First-principles data

At the DFT (LDA) level, the (110) surface of beta-Y2Si2O7 [C2/m] (5.4 Å film) shows a CBM depth below vacuum of 2.58 eV.
According to HSEsol, zincblende AsIn has a theoretical energy gap of 0.35 eV. In the lab, AsIn (F-43m) shows a band gap of 0.36 eV (zinc blende).